{"compound": "rhombohedral GaIn₃O₆", "space_group": "R3̄", "system": "ordered R3̄ structure with 12% unlike-atom pairs", "method": "rev-vdW-DF2", "remark": "doubtful: it includes the strain energy of another functional's geometry", "energy relative to the R3 order [meV/atom]": 8.296}
{"compound": "rhombohedral Al₃GaO₆", "space_group": "R3̄", "method": "DFT-LDA", "remark": "doubtful: it includes the strain energy of another functional's geometry", "energy relative to the R3 order [meV/atom]": 2.896}